BeCd$_4$Se$_3$Te$_2$ (space group Imm2, orthorhombic) was studied in r2SCAN (remark: without LO-TO splitting), where its ω$_{max}$(Γ) equals 436 cm^-1.
ScBrI$_2$ (space group C2/m, monoclinic) was studied in r2SCAN+D3(BJ)+SOC, where its cell volume per atom equals 35 Å³ per atom.
Ag$_3$ZnIn$_2$ (space group P4/mmm, tetragonal) was studied in HSE06, where its cell volume per atom equals 19 Å³ per atom.
ZnInCd$_3$ (space group Cm, monoclinic) (lattice parameters set to ZnInGa$_3$ values) was studied in OFR2, where its mean density of states in a window of roughly ±0.2 eV centred on E$_F$ equals 0.397 states/eV per atom.